Cu (copper) (space group Fm-3m), self-supporting film (orientation (111), thickness 0.62 nm), thickness: 3 atomic layers, adsorbate: F (ordered, top side only), coverage: 9 atoms/nm² | PBEsol on rescaled r²SCAN geometries (remark: this method missed its lab check on elements' work functions) | electron work function W, mean of the top and bottom sides 5.75 eV
an adlayer of NH3 on Mo/Si-terminated tetragonal MoSi2(110), 1.25 nm² cell | rev-vdW-DF2 (remark: a forced packing, past saturation; the program warned about an electronic state) | Φ at 6.4 adsorbates per nm² 2.47 eV | mean Bader partial charge summed over each adsorbate, at 6.4 adsorbates per square nanometer -0.10 e | Φ at 7.2 adsorbates per nm² 2.51 eV | mean Bader partial charge summed over each adsorbate, at 7.2 adsorbates per square nanometer -0.12 e
single W adatom on a free-standing pristine 1T-TiS$_2$ monolayer, as adsorbed, periodic sheet model with 48 atoms | r²SCAN+rVV10 | φ on the metal-atom side 5.41 eV
Pt (space group Fm-3m), free-standing 1.13 nm thick (111) film, 5 atomic layers | RPBE on rescaled PBEsol geometries (remark: this method missed its lab check on elements' work functions) | electron work function 5.52 eV
bare Ir(111) following chlorine adsorption, 15.7 × 10¹⁴ cm⁻² Cl added, 0.76 nm² surface cell | r²SCAN+rVV10 (remark: a rebuilt layer, which a real surface needn't reach; this method missed its lab check on level shifts) | E$_{vac}$ − E$_F$ 7.30 eV | work function change relative to the unmodified surface 1.65 eV
CuAl$_2$ (copper dialuminide) (space group I4/mcm), self-supporting film (orientation (110), thickness 3.11 nm), 29-layer slab, Al-terminated on both sides, outermost Al–Al interlayer spacing 1.35 Å before relaxation | r²SCAN (remark: this method missed its lab check on elements' work functions) | electron work function 4.50 eV
H(ads) layer on Si/Ti-terminated TiSi$_2$(131) (C54 structure with a < b < c), surface cell area 1.11 nm² | rev-vdW-DF2 | Φ at 16.3 adsorbates per nm² 4.61 eV | mean Bader partial charge summed over each adsorbate, at 16.3 adsorbates per square nanometer -0.58 e
adlayer of dmpd on Ru(10-11), 1.59 nm² cell, dmpd: 2,4-dimethylpentadienyl | rev-vdW-DF2 | Φ at 2.5 adsorbates per nm² 3.46 eV | mean Bader partial charge summed over each adsorbate, at 2.5 adsorbates per square nanometer -0.68 e